First-principles data

DFT-r2SCAN gives La3Cu4Ga7 in C2/m a spectral width of the hyperbolic regime of 0.00 eV and an average imaginary part of the interband relative permittivity (800–2500 nm) of 45.
DFT-r2SCAN predicts that Sc4InGaC2 in P-6m2 has a spectral width of the hyperbolic regime of 0.38 eV and an average imaginary part of the interband relative permittivity (800–2500 nm) of 20.